According to r2SCAN meta-GGA, the (211) surface of Hf2TcGa2 in P4/mbm has a surface energy of 2.02 J/m^2. At the r2SCAN+rVV10 level, CdS(11-23) surface in P63mc, no. 186 (remark: may be polar) shows a surface energy of 0.70 J/m^2. According to r2SCAN meta-GGA, the (101) surface of ZrFeIr in Imma has a surface energy of 2.48 J/m^2. According to r2SCAN meta-GGA, ordered In0.5Ga0.5N(3 2 0) surface in Pna21, no. 33 has a surface energy of 1.68 J/m^2. According to r2SCAN+rVV10, AuGa3(NO2)4(NO3)16(2 0 -1) surface in C2, no. 5 has a surface energy of 0.19 J/m^2. According to r2SCAN meta-GGA, the (0001) surface of Ta4Cu3 in P6/mmm has a surface energy of 2.37 J/m^2. At the r2SCAN+rVV10 level, AgZn2InTe4(1 0 2) surface in I-42m, no. 121 shows a surface energy of 0.42 J/m^2. At the r2SCAN+rVV10 level, the (111) surface of NbSeOF7 in Pnma shows a surface energy of 0.19 J/m^2. According to r2SCAN meta-GGA, the (10-12) surface of Dy5Ge3C in P63/mcm has a surface energy of 1.07 J/m^2. According to r2SCAN meta-GGA, Pb5Bi2S8(0 0 1) surface in C2/m, no. 12 has a surface energy of 0.18 J/m^2. At the r2SCAN meta-GGA level, CsHgHF6(3 1 -1) surface in Cm, no. 8 shows a surface energy of 0.15 J/m^2. According to r2SCAN meta-GGA, HfZr4O(2 0 -1) surface in C2/c, no. 15 has a surface energy of 1.85 J/m^2. According to r2SCAN meta-GGA, Ta18WGe11(1 1 0) surface in C2, no. 5 has a surface energy of 1.70 J/m^2. According to r2SCAN+rVV10, the (001) surface of Co2Se2ICl in Pmm2 has a surface energy of 0.16 J/m^2. At the r2SCAN meta-GGA level, 4H-ZnS(10-10) surface shows a surface energy of 0.64 J/m^2. At the r2SCAN+rVV10 level, the (010) surface of Cs3InAs2 in Ibam shows a surface energy of 0.19 J/m^2. According to r2SCAN meta-GGA, Rb2MnO4(1 0 2) surface in Pnma, no. 62 has a surface energy of 0.27 J/m^2. At the r2SCAN meta-GGA level, Na3Ca2BiO6(1 0 3) surface in Fddd, no. 70 shows a surface energy of 0.76 J/m^2. At the r2SCAN+rVV10 level, La3N2(0 0 1) surface in C2/m, no. 12 shows a surface energy of 0.96 J/m^2. At the r2SCAN meta-GGA level, BaCaTi2O6(0 1 1) surface in Amm2, no. 38 (remark: may be polar) shows a surface energy of 1.28 J/m^2. At the r2SCAN+rVV10 level, Na2In2SiS6(0 1 0) surface in Cc, no. 9 (remark: perhaps lowered by a distortion) shows a surface energy of 0.46 J/m^2. At the r2SCAN meta-GGA level, Sr8Zr7VO24(1 1 -1) surface in P-1, no. 2 shows a surface energy of 1.30 J/m^2. At the r2SCAN+rVV10 level, Cs3Bi2I6Cl3(10-11) surface in P-3m1, no. 164 shows a surface energy of 0.18 J/m^2. According to DFT (PBEsol), Mn3InN(1 1 1) surface in Pm-3m, no. 221 has a surface energy of 1.93 J/m^2. According to r2SCAN meta-GGA, the (20-1) surface of Ta11PdSi24 in C2 has a surface energy of 2.01 J/m^2. At the r2SCAN+rVV10 level, SrCaSn(0 0 1) surface in Pnma, no. 62 shows a surface energy of 0.77 J/m^2. At the r2SCAN meta-GGA level, ZnIn2SiN4(1 0 2) surface in I-42m, no. 121 shows a surface energy of 1.79 J/m^2. According to r2SCAN meta-GGA, the (111) surface of Mn2Fe21B6 in Fm-3m has a surface energy of 2.46 J/m^2. According to r2SCAN meta-GGA, CuFe8Ga7Te8O48(10-11) surface in P312, no. 149 has a surface energy of 1.04 J/m^2. According to r2SCAN meta-GGA, BaCa2In6O12(11-20) surface in P-6, no. 174 has a surface energy of 1.16 J/m^2. At the r2SCAN meta-GGA level, the (211) surface of Zr2Zn2In in P4/mbm (remark: perhaps lowered by a distortion) shows a surface energy of 1.66 J/m^2. At the r2SCAN meta-GGA level, Sc15OsMo8O48(2 0 -1) surface in Fmm2, no. 42 shows a surface energy of 0.89 J/m^2.